* PaUTi (space group P-3m1): r²SCAN, intrinsic part, bands filled at 300 K SHC for spin along the spin-current direction (r2SCAN) 519 ħ/e S/cm, spin Hall conductivity σ_SH from the r2SCAN meta-GGA -163 ħ/e S/cm
* InGeSiP (space group R3m, no. 160): r²SCAN+rVV10 magnetic moment 0.00 μB/atom
* Au2SbAsTe2 (space group P21/c, no. 14): r²SCAN+rVV10 magnetic moment 0.00 μB/atom
* Cd2Ge2AsP3 (space group P2221, no. 17): DFT-HSE06 calculated direct band gap 1.32 eV
* TaVRe2 (space group Fm-3m): DFT-r2SCAN E_form -0.41 eV per atom
* magnesium tin antimonide MgSn3Sb4 (space group Pm-3m, no. 221): phonons alone in r²SCAN, at 300 K r2SCAN electron mean free path at 300 K 3.5 nm
* platinum tin selenide PtSnSe (space group R3, no. 146), gap: HSE06, wavelength: 589, thickness: 500: r²SCAN+rVV10 with independent particles and HSE06's gap, at long wavelengths n(0) (IPA) 4.35, static birefringence Δn (IPA) 0.085
* calcium cerium phosphide CaCeP2 (space group I41/amd, no. 141): DFT-r2SCAN theoretical density 4.09 g/cm3, signed distance to the hull of all other phases (positive above) 15 meV per atom, cohesive energy of the solid 4.72 eV per atom